compound	space group	case	functional	remark	result
PdAu5	P2/m, #10	-	WC	-	electronic DOS in a window of about ±0.4 eV centered on the Fermi energy 0.305 states/eV per atom
Nb2Mo3S7Se3	-	neutral niobium antisite on the selenium site (NbSe) (site 2 of 3) in a sheet, supercell size: 30 atoms	DFT-PBEsol	-	electronic DOS in a window of about ±0.4 eV centered on the Fermi energy 0.317 states/eV per atom
Ru2RhCo3Al6	P1, #1	-	DFT-PBEsol	-	electronic DOS in a window of about ±0.4 eV centered on the Fermi energy 0.463 states/eV per atom
Pd2In3	P-3m1	Y substituting for Pd, 8.33% Y	vdW-DF3-opt2	-	electronic DOS in a window of about ±0.4 eV centered on the Fermi energy 0.354 states/eV per atom
Mn2Fe3Co	P3m1, #156	substitutional nickel impurity at the cobalt site (NiCo), site fraction 1/6	HISS	-	electronic DOS in a window of about ±0.4 eV centered on the Fermi energy 0.136 states/eV per atom; DOS spin polarization near EF 19.33 %; total spin moment ms of the cell 103 μB; maximum local spin moment 3.719 μB
D019 Ti3In	P63/mmc	-	rSCAN	-	electronic DOS in a window of about ±0.4 eV centered on the Fermi energy 1.145 states/eV per atom
NiAs-type PtSn	P63/mmc	Ge substituting for Sn, 12.5% Ge	DFT-PBEsol	-	electronic DOS in a window of about ±0.4 eV centered on the Fermi energy 0.383 states/eV per atom
Hf5NiSb3	P63/mcm, #193	neutral nickel monovacancy (VNi), supercell size: 36 atoms	DFT-HSE06	-	electronic DOS in a window of about ±0.4 eV centered on the Fermi energy 0.509 states/eV per atom
Ba2PtPdGa6	R-3m, #166	neutral palladium monovacancy (VPd), supercell size: 40 atoms	DFT-PBEsol	-	electronic DOS in a window of about ±0.4 eV centered on the Fermi energy 0.349 states/eV per atom
Ba3LaSn2O9	P-3m1, #164	neutral barium monovacancy (VBa) (site 1 of 2), supercell size: 30 atoms	DFT-HSE06	-	electronic DOS in a window of about ±0.4 eV centered on the Fermi energy 0.660 states/eV per atom
A15 Nb3Al	Pm-3n, #223	-	DFT-PBEsol	-	electronic DOS in a window of about ±0.4 eV centered on the Fermi energy 1.262 states/eV per atom
ordered W0.75Mo0.25	Fm-3m, #225	neutral tungsten monovacancy (VW) (next to 4 Mo and 4 W), supercell size: 32 atoms	DFT-PBEsol	doubtful	electronic DOS in a window of about ±0.4 eV centered on the Fermi energy 0.503 states/eV per atom
V4GeSiN2	P-6m2, #187	substitutional aluminum impurity at the germanium site (Al_Ge), site fraction 1/4	DFT-PBEsol	-	electronic DOS in a window of about ±0.4 eV centered on the Fermi energy 0.766 states/eV per atom
Ta3MoSi2C6	P3m1	neutral Si-on-Mo antisite, 48-atom cell	DFT-HSE06	-	electronic DOS in a window of about ±0.4 eV centered on the Fermi energy 0.266 states/eV per atom
CoTeS2	R-3m	P substituting for S, 7.14% P	DFT-HSE06	doubtful: the cells may differ in a second way, such as a distortion that only some of them made, so their differences needn't come from the stated change	electronic DOS in a window of about ±0.4 eV centered on the Fermi energy 0.181 states/eV per atom
Hf2VPd2Ni2As4	Pm, #6	substitutional indium impurity at the palladium site (In_Pd) (10-fold site), site fraction 1/6	DFT-r2SCAN	-	electronic DOS in a window of about ±0.4 eV centered on the Fermi energy 0.396 states/eV per atom; DOS spin polarization near EF 30.20 %; total spin moment ms of the cell 5.363 μB; maximum local spin moment 1.922 μB
HfTaCr	Imma, #74	-	DFT-HSE06	-	electronic DOS in a window of about ±0.4 eV centered on the Fermi energy 0.598 states/eV per atom
Sr3Rh2Cu	R-3c, #167	neutral rhodium self-interstitial (Rh_i), supercell size: 24 atoms	DFT-HSE06	-	electronic DOS in a window of about ±0.4 eV centered on the Fermi energy 0.451 states/eV per atom
Hf2Fe3Sn	P63/mmc	neutral Sn-on-Hf antisite, 36-atom cell	MS-PBEl	-	electronic DOS in a window of about ±0.4 eV centered on the Fermi energy 0.573 states/eV per atom; DOS spin polarization near EF -9.25 %; total spin moment ms of the cell 27.66 μB; maximum local spin moment 1.965 μB
Au7In6Sb2	P-3m1, #164	-	DFT-PBEsol	-	electronic DOS in a window of about ±0.4 eV centered on the Fermi energy 0.387 states/eV per atom
LuIr3B2	P6/mmm, #191	substitutional strontium impurity at the lutetium site (SrLu), site fraction 1/6	r²SCAN-L	-	electronic DOS in a window of about ±0.4 eV centered on the Fermi energy 0.335 states/eV per atom
Hf4BiAsP2	P-6m2, #187	substitutional tantalum impurity at the hafnium site (TaHf) (3-fold site), site fraction 1/16	DFT-PBEsol	-	electronic DOS in a window of about ±0.4 eV centered on the Fermi energy 0.255 states/eV per atom
Ba4Ag2Ga	R-3m, #166	neutral barium monovacancy (VBa) (5-fold site), supercell size: 28 atoms	DFT-PBEsol	-	electronic DOS in a window of about ±0.4 eV centered on the Fermi energy 0.846 states/eV per atom
Ba2Pt5Au5	Pmmm	Hg substituting for Au (next to 2 Au and 4 Pt), 20% Hg	rev-vdW-DF2	-	electronic DOS in a window of about ±0.4 eV centered on the Fermi energy 0.456 states/eV per atom